formula; symmetry; theory; bulk modulus [GPa]
Ti11IrO24; Pmmm; r2SCAN+U; 236
Be2GaGeSiN5; C2221; r2SCAN; 216
K2BaAu4; R-3m; r2SCAN+rVV10; 14
Ba2PtGe2Si; Pmm2; r2SCAN+rVV10; 60
SrHf18C4N17; C2/m; r2SCAN; 170
Ru5Al8; I4/mmm; r2SCAN; 192
Cs12HfSiTe2F16; Cmmm; r2SCAN+rVV10; 24
FeCo2C; P-3m1; r2SCAN; 207